Within r2SCAN+U, a neutral Mn vacancy in MnInO3 (space group P63/mmc) (Mn-rich) (remark: Another defect let the crystal relax to a form that is 6 meV per atom lower, so the crystal is unstable at 0 K, and these numbers are for the undistorted form) is found to have a defect formation enthalpy ΔHf of 6.60 eV. The complex formed by Si on the Hf site and In on the Hf site in m-hafnium oxide was studied in HSE06, where its pair binding energy ((In_Hf–Si_Hf)[0] formed from In_Hf[-] + Si_Hf[+], positive means attraction) equals 0.77 eV and its pair binding energy ((In_Hf–Si_Hf)[-] formed from In_Hf[-] + Si_Hf[0], positive means attraction) equals 0.35 eV. Within HSE06, the (11-1) surface plane of MnO5S (space group C2/c, No. 15) (outermost layer O, subsurface Mn, from the bulk band edges) is found to have an ionisation energy of 7.97 eV. Within r2SCAN with HSE06 band edges, Er on Sr's site in Sr2MgH6 (space group P-3m1) (remark: further charges may be stable) is found to have a N_unpaired (excluding 4f, q = +1) of 0.00 and a N_unpaired (excluding 4f, q = 0) of 1. Within r2SCAN, the neutral As vacancy in pyrite-type palladium diarsenide (arsenic-rich environment) is found to have a defect formation enthalpy ΔHf of 2.14 eV. The (110) surface plane of C15H16AgN3O3S (space group P-1, No. 2) (outermost layer 2 H (out of C2H5S), subsurface a half-occupied layer of C, C2H3S (out of C2H5S) and C3H) was studied in r2SCAN+rVV10, where its isotropic part of the surface stress tensor (positive for tension) equals 0.1 N/m. Co on the Cu site in Cu2BaGeS4 (space group P3_121, No. 152) was studied in r2SCAN with HSE06 band edges (remark: further charges may be stable), where its charge-state transition level (+/0) referenced to the VBM equals 0.94 eV, its donor ionization energy (+/0) equals 1.45 eV, its acceptor ionization energy (0/-) equals 2.30 eV and its charge-state transition level (0/-) under the CBM equals 0.09 eV. Within r2SCAN, H_i diffusion in tantalum nitride (TaN) (space group P-6m2, No. 187) (WC-type) is found to have an E_mig along [0 0 1] of 1.81 eV and an upper limit on E_mig for 3D diffusion of 2.59 eV.